Computed values

Zr₃Ge₄SbTe [Amm2, No. 38] by r²SCAN => bulk modulus 58 GPa
BaBi₂Te₄ [Pnma, No. 62] by r²SCAN+rVV10 => bulk modulus 39 GPa
Ni3CoO6 [R3] by r²SCAN => bulk modulus 235 GPa
La₂ZnO₄ [I4/mmm, No. 139] by r²SCAN => bulk modulus 135 GPa
La₄Ru₁₁Rh₄GeAs₄₈ [R3̄, No. 148] by r²SCAN => bulk modulus 128 GPa
K₁₂Cd₆Te₁₁ [Cm, No. 8] by r²SCAN+rVV10 => bulk modulus 17 GPa
TiWO₅ [P4/n, No. 85] by r²SCAN => bulk modulus 33 GPa
RbNbS2 [P63/mmc] by r²SCAN => bulk modulus 75 GPa
Ca12Cr11TaO48 [C222] by r²SCAN+U => bulk modulus 80 GPa
Ac₃Ni₄Rh₂B₆C₃ [I4/mmm, No. 139] by GGA-PBEsol => bulk modulus 177 GPa
ScTiNiSi₂ [C2/m, No. 12] by r²SCAN => bulk modulus 146 GPa
half-Heusler TiCoAs [F-43m] by r²SCAN => bulk modulus 177 GPa
SrO [P6₃/mmc, No. 194] by r²SCAN => bulk modulus 93 GPa; vs experiment: SrO (Fm-3m): bulk modulus = 89.28 GPa (298 K, isothermal)
Tl₂Ti₂O₅ [C2/m, No. 12] by r²SCAN+U+rVV10 => bulk modulus 75 GPa
GaAlAs₂O₈ [P1̄, No. 2] by r²SCAN+rVV10 => bulk modulus 235 GPa
LuScMg₄Rh₄ [Cmmm, No. 65] by r²SCAN => bulk modulus 89 GPa